At the ωB97M-V/SMD//B3LYP-D4 level, the fourth transition state in the aqueous cleavage of the Ti-O bond of Ti(OH)3-OTi(OH)3 (a cluster model of TiO2) by H2O2 (keeping its O-O bond) (3 further explicit waters, etchant at 1 mol/L, a path on which the metal first binds the new group; at this point: Ti-O breaks) shows a Wiberg bond index of the Ti–O bond to the leaving group of 0.08, an intrinsic atomic orbital (IAO) charge on the Ti center of 1.44 e and a leaving-oxygen IAO charge of -0.70 e.
At the ωB97M-V/SMD//B3LYP-D4 level, the second transition state in the aqueous cleavage of the Ti-O bond of Ti(OSiH3)2(OH)-OSiH3 (a cluster model of a silicate of Ti) by F⁻ (3 further explicit waters, etchant at 1 mol/L, a path on which the metal first binds the new group; at this point: H transfer) shows a Wiberg bond index of the Ti–O bond to the leaving group of 0.39, an intrinsic atomic orbital (IAO) charge on the Ti center of 1.40 e and a leaving-oxygen IAO charge of -0.94 e.